DFT results

Compound  Space group  System  Theory  Remark  E_form [eV]
MgCd2Zn3O6  Cm  neutral Cd vacancy (site 2 of 2), 36-atom cell, from the pure elements  GGA-PBE  -  4.50
RuIr  P4/mmm  neutral Ir vacancy, 32-atom cell, Ru-rich  GGA-PBE  -  2.81
trigonal ordered Ga₀.₅Al₀.₅N  P3m1, #156  neutral Ga vacancy (VGa) (site 1 of 2), 32-site supercell, all Δμ = 0 relative to the elemental phases  GGA-PBE  doubtful: it includes the strain energy of another functional's geometry  7.24
rhombohedral W₂MoN₃  R32, #155  neutral N vacancy (VN), 24-site supercell, all Δμ = 0 relative to the elemental phases  PET-MAD-S 1.6 (machine-learned potential)  -  0.85
Hf2SnSiO8  I-4m2  neutral Sn vacancy, 48-atom cell, from the pure elements  WC  doubtful: it includes the strain energy of another functional's geometry  9.29
cubic NaAg₂  Fd-3m, #227  neutral Ag vacancy (VAg), silver-rich, 24 atoms/cell  PET-OMat-S (machine-learned potential)  -  0.70
orthorhombic ZrTi₂O  Cmmm, #65  neutral Ti vacancy (VTi), 32-site supercell, all Δμ = 0 relative to the elemental phases  SevenNet-l3i5 (machine-learned potential)  -  1.73
trigonal GaAlNP  P3m1, #156  neutral interstitial Cu atom (Cuᵢ), 36-site supercell, all Δμ = 0 relative to the elemental phases  MACE-MPA-0 (machine-learned potential)  -  1.78
Ga6P5As  P3m1  neutral P vacancy (site 2 of 5), 36-atom cell, from the pure elements  GGA-PBEsol  doubtful  3.32
tetragonal SrSe  I4/mmm, #139  neutral interstitial H atom (Hᵢ), Sr-rich chemical potentials, 32 atoms per supercell, biaxial ε∥ = +3% in (001)  GGA-PBEsol  -  1.66
monoclinic CaGa₄O₇  C2/c, #15  neutral O vacancy (VO) (site 4 of 4), 24-site supercell, all Δμ = 0 relative to the elemental phases  DFT-LDA  doubtful: it includes the strain energy of another functional's geometry  4.92
hexagonal NbWAlC  P6₃mc, #186  neutral W vacancy (VW), 32-site supercell, all Δμ = 0 relative to the elemental phases  r²SCAN  -  1.36
hexagonal BaAgBi  P6₃/mmc, #194  neutral Ag vacancy (VAg), 24-site supercell, all Δμ = 0 relative to the elemental phases  GGA-PBEsol  -  0.48
orthorhombic FeSbO₄  F222, #22  neutral Fe interstitial (Feᵢ), 36-site supercell, all Δμ = 0 relative to the elemental phases  GGA-PBE  -  0.94
cubic Te  Pm-3m, #221  neutral interstitial O atom (Oᵢ), 32-site supercell, all Δμ = 0 relative to the elemental phases  GGA-PBE  -  0.14
InGa2AlO6  R3  neutral Al-on-In antisite, 40-atom cell, from the pure elements  PW91  doubtful: it includes the strain energy of another functional's geometry  -3.40